Mo(110)-(2×1)-O (θ = 1/2, 3-fold hollow sites), C atom (in C2H6N; bonded to 3 H and N; one of 2 alike) of the adsorbed product of the step SiMe3(NMe2) → SiMe3* + NMe2*, areal coverage of 0.89 per square nanometer by RPBE ΔSCF on r²SCAN+rVV10 geometries (remark: not checked against measurements; the product may have lower forms) => core-level C 1s binding-energy shift (relative to C bonded to 3 H and N in gaseous SiMe3(NMe2), after adding the adsorbate-free surface's work function) -1.02 eV